Simulation summary

Compound, System, Functional, Remark, ΔE_diss(0 K) [eV]
the gas-phase dissociation GaCl2(NSi2H6)⁻ → GaCl2⁻ + NSi2H6, -, ωB97M-V//ωB97X-D3(BJ), not checked against measurements, 2.48
SiOI2⁺ → SiOI⁺ + I (gas phase), -, ωB97M-V//ωB97X-D3(BJ), not checked against measurements, 1.44
gas-phase dissociation ZnMe(OSiMe3)⁻ → Zn(OSiMe3)⁻ + CH3, -, ωB97M-V//ωB97X-D3(BJ), not checked against measurements; the ion is at best metastable, 1.26
the gas-phase dissociation TiCp(NH2)3⁻ → TiCp(NH2)2 + NH2⁻, -, ωB97M-V//ωB97X-D3(BJ), not checked against measurements, 2.79
dissociation of SiFCl2I⁻ into SiCl2I⁻ and F in the gas phase, -, ωB97M-V//ωB97X-D3(BJ), not checked against measurements, 4.40
gas-phase dissociation ZrCl4(OMe2)⁻ → ZrCl4⁻ + Me2O, -, ωB97M-V//ωB97X-D3(BJ), not checked against measurements, 0.46
the gas-phase dissociation MoCl2(CO)⁻ → MoCl(CO) + Cl⁻, -, ωB97M-V//ωB97X-D3(BJ), not checked against measurements, 2.39
gas-phase dissociation GaCl(NEtMe)⁺ → Ga(NEtMe) + Cl⁺, -, ωB97M-V//ωB97X-D3(BJ), not checked against measurements; the ion is at best metastable, 8.50
the gas-phase dissociation SiMe2(nBu)⁺ → SiMe2 + nBu⁺ (rearranged), -, ωB97M-V//ωB97X-D3(BJ), not checked against measurements, 3.78
gas-phase dissociation HOCH2CH2OH⁺ → CH2OH⁺ + CH2OH, parent molecule: ethylene glycol, ωB97M-V//ωB97X-D3(BJ), not checked against measurements, 1.53
gas-phase dissociation GeCl2(SMe2)⁻ (in loosely held pieces) → GeCl(SMe2) + Cl⁻, -, ωB97M-V//ωB97X-D3(BJ), not checked against measurements, 1.45
CF + C⁺ dissociation channel of isolated C2F⁺, parent molecule: fluoroethynyl radical, ωB97M-V//ωB97X-D3(BJ), not checked against measurements, 5.54
gas-phase dissociation GaMe(nBu)⁺ → GaMe⁺ + nBu, -, ωB97M-V//ωB97X-D3(BJ), not checked against measurements, 3.48
gas-phase fragmentation reaction [Ge(SiH3)4]⁺ → [SiH3]⁺ + Ge(SiH3)3, -, ωB97M-V//ωB97X-D3(BJ), not checked against measurements, 2.33
H atom loss from the rearranged gas-phase InH3(C2H4)⁺ ion to give InH2(C2H4)⁺, -, ωB97M-V//ωB97X-D3(BJ), not checked against measurements, 1.57
gas-phase dissociation Mo(cod)(CO)3⁺ → Mo(cod)(CO)2⁺ + CO, "cod: 1,5-cyclooctadiene", ωB97M-V//ωB97X-D3(BJ), not checked against measurements; far from the other functionals, 1.42
gas-phase dissociation SnHEt⁻ → SnH + C2H5⁻, -, ωB97M-V//ωB97X-D3(BJ), not checked against measurements, 3.30
PBr + O⁺ dissociation channel of isolated POBr⁺, -, ωB97M-V//ωB97X-D3(BJ), "not checked against measurements; unsure, as CCSD(T) disagrees", 9.64
gas-phase dissociation Se(OMe)2⁻ → Se(OMe) + OCH3⁻, -, ωB97M-V//ωB97X-D3(BJ), not checked against measurements, 1.65
"anion fragmentation (WF4(NH2)⁻ → WF4 + NH2⁻, gas phase)", -, ωB97M-V//ωB97X-D3(BJ), not checked against measurements, 4.46
gas-phase dissociation InMe2Cl⁻ → InMe2⁻ + Cl, -, ωB97M-V//ωB97X-D3(BJ), not checked against measurements, 3.95
the gas-phase dissociation GaMe(Me-amd)⁺ → GaMe⁺ + Me-amd, "Me-amd: N,N'-dimethylacetamidinato", ωB97M-V//ωB97X-D3(BJ), not checked against measurements, 4.91
gas-phase dissociation Me-amd⁺ (rearranged) → CH3NCNCH3⁺ + CH3, "parent molecule: the neutral radical of the N,N'-dimethylacetamidinato ligand", ωB97M-V//ωB97X-D3(BJ), not checked against measurements, 1.63
gas-phase dissociation AlH2(NMe2)⁻ → AlH2 + NMe2⁻, -, ωB97M-V//ωB97X-D3(BJ), not checked against measurements; the ion is at best metastable, 3.51
gas-phase dissociation AlMe(vinyl)⁺ → AlMe⁺ + C2H3, -, ωB97M-V//ωB97X-D3(BJ), not checked against measurements, 3.80
dissociation of SiF(OH)⁻ into Si(OH)⁻ and F in the gas phase, -, ωB97M-V//ωB97X-D3(BJ), not checked against measurements; more diffuse functions might bind the anion more; the ion is at best metastable, 6.13
gas-phase dissociation Al(acac)⁻ → Al + acac⁻, acac: acetylacetonato, ωB97M-V//ωB97X-D3(BJ), not checked against measurements, 3.09
"anion fragmentation (HfO(OH)2⁻ → HfO(OH) + OH⁻, gas phase)", -, ωB97M-V//ωB97X-D3(BJ), not checked against measurements, 4.80
gas-phase dissociation CHCl=CHCl⁺ → CHClCH⁺ (rearranged) + Cl, "parent molecule: (Z)-1,2-dichloroethylene", ωB97M-V//ωB97X-D3(BJ), not checked against measurements; the ion is twisted about the double bond, 2.55
NO2 + H⁺ dissociation channel of isolated HONO⁺, parent molecule: nitrous acid, ωB97M-V//ωB97X-D3(BJ), not checked against measurements, 5.98
the gas-phase dissociation MoCpH(CO)⁻ → MoCp(CO)⁻ + H, -, ωB97M-V//ωB97X-D3(BJ), not checked against measurements; a ground state's spin is unsure, 3.26
gas-phase dissociation Sc(MeCp)3⁻ → Sc(MeCp)2 + MeCp⁻, -, ωB97M-V//ωB97X-D3(BJ), not checked against measurements, 1.96